DFT results

Calculations on an additional Cl atom in a-Ta$_2$N (in one cell, at the highest saddle of the easiest endless path, with nearby atoms Ta 2.33, Ta 2.45, Ta 2.54, N 2.55, N 2.59, Ta 2.77, Ta 2.79 Å away) with r2SCAN (remark: a learned potential made the glass) yield an imaginary vibrational frequency of Cl in the fixed host (lowest of three modes) of 82 cm⁻¹, an intermediate of the three vibrational eigenfrequencies of the Cl atom in a static host of 312 1/cm and a Cl vibrational frequency (frozen host, highest of three modes) of 390 1/cm.